According to DFT-LDA, BaKNbO6Pb (F-43m, cubic) (remark: doubtful: it includes the strain energy of another functional's geometry) has a formation energy from the elements of -2.45 eV per atom.